Simulation summary

- CuAlSiSe4 (#82), -3% (001) biaxial strain: PET-OMat-S (machine-learned potential) (remark: without LO-TO splitting) top optical phonon 417 cm⁻¹
- TiSn3O8 (#71), uniaxial [100] strain of -3%: rigid-ion Morse (force field) (remark: without LO-TO splitting) top optical phonon 885 cm⁻¹